crystal	space group	case	method	electrical resistivity due to phonon scattering at 77 K in the Ziman approximation, using r2SCAN with any correction for spin-orbit interaction [uOhm cm]
Rh5Ga5Sb	P3m1	spin-orbit: if heavy	the Boltzmann equation for a metal (r²SCAN, scaled by Ziman's formula, with PBEsol's spin-orbit correction)	4.61
GeSbTe3	R3m	-	the Boltzmann equation for a metal (r²SCAN, scaled by Ziman's formula, with PBEsol's spin-orbit correction)	13.20